Simulation summary

r2SCAN meta-GGA gives an O atom (bonded to 1 In, 1 Ga and 1 Zn; 3.44 Å from the defect) at interstitial H (charge +1; as a hydroxyl; nearest metals Ga at 2.4 Å, In at 2.7 Å, Zn at 2.9 Å, In at 2.9 Å and Zn at 3.2 Å) in InGaZnO4 (amorphous, low density, 4.75 g/cm³) (remark: such values missed their lab check; a learned potential made the glass) a quadrupole coupling C_Q of ¹⁷O of 5.63 MHz and a field-gradient asymmetry η of 0.54.